Computed values

Task: estimate the LDA (VWN) result for Mn3AlC (manganese aluminum carbide) (Pm-3m, No. 221) (NM calculation).
Answer: near-Fermi-level density of states (DOS, window half-width ≈ 0.4 eV) 1.571 states/eV per atom

Q: What does PBE+D3(BJ) give for Mg2SnTe3 (magnesium tin telluride) (Immm, No. 71)?
A: The formation energy is -0.6 eV per atom.

Q: What does SevenNet-0 (machine-learned potential) give for cubic double perovskite Ba2O6ScTa (P4/mmm chemical order, 100% hetero-pairs)?
A: The E − E(Pmm2 ordering) is -54.43 meV per atom.

Q: What does DFT-LDA give for K2TaNbO6 (Fm-3m) (at 2.5 GPa) (remark: doubtful)?
A: The static dielectric constant ε0 is 723.
In experiments on KTa0.50Nb0.50O3 (alloy), the static permittivity is 290 (at 12.5 GHz, 350 nm film on R-plane sapphire, resonant cavity).

Task: estimate the PET-OMAD-S (machine-learned potential) result for As2Sb2Zn4Zr (P4/mmm, No. 123) ((001) biaxial strain, ε = -3%).
Answer: atomic volume 21 Å^3/atom

Task: estimate the GLLB-SC result for MoSSeTe2W (P3m1, No. 156).
Answer: calculated bandgap 0.8 eV

Q: What does GGA-PBE give for Ti3Al5 intermetallic (Pmmm, No. 47)?
A: The atomic volume is 16 Å^3/atom.

Task: estimate the PET-OMat-S (machine-learned potential) result for MgSe (P63mc) (+2.4% shear strain between [11-20] and [1-100]).
Answer: E_strain 0.750 meV per atom and τ 0.366 GPa